r2SCAN+U gives Ca2YMn3O9 (Pnma) a crystallographic density D_x of 4.96 g/cm³, an energy above the lowest-energy combination of other phases of -3 meV/atom and an electronic DOS g(E_F) of 0.13 per eV per atom.
r²SCAN gives FeCo6 (C2/m) a V/N of 11.1 Å^3/atom.
r²SCAN gives TaGa3 (I4/mmm) a calculated bandgap of 0.00 eV.
DD-RSH-CAM predicts that LiPN2 (I-42d) has a calculated bandgap of 6.31 eV.
r²SCAN predicts that the (201) surface of Mn3Ga4 (C2/m) has a work function of 4.27 eV.
r²SCAN gives Zr3TaC4 (Pm-3m) a net magnetization of 0.00 Bohr magnetons per atom.
GGA-PBEsol gives Cr23C6 (Fm-3m) a bulk modulus B of 321 GPa.
r²SCAN gives Co3Sn7 (Im-3m) a net magnetization of 0.00 Bohr magnetons per atom.
r²SCAN gives okayamalite (Ca2SiB2O7) a net magnetization of 0.00 Bohr magnetons per atom.
derived from DFT (r2SCAN) predicts that Li2MgH4 (Pbam) has a starting DFT (r2SCAN) gap for G0W0 of 4.15 eV.
HSE predicts that RbSbO2 (C2/c) has a calculated minimum vertical gap between the valence and conduction bands of 3.23 eV.
diffusion Monte Carlo on cohesion (with LDA's fixed nodes) predicts that SrSiO3 (Pm-3m) has a diffusion Monte Carlo cohesive energy of 5.98 eV per atom.